- fluorite-type NiSi2, Mg_Ni, substituted fraction x = 1/16: rVV10 ΔE_sub 3.14 eV
- Ag2FeGeSe4 (space group Pm), Sb substituting for Ge, 1 in 4: r2SCAN+rVV10 (remark: doubtful: it includes the strain energy of another functional's geometry) ΔE_sub 0.87 eV